Calculated properties

AgCu2SbTe4 (112) in I-42m; r2SCAN+rVV10; surface formation energy 0.40 J m⁻²
MgCdZn2S4 in I-42m; DFT (r2SCAN); formation enthalpy -1.09 eV/atom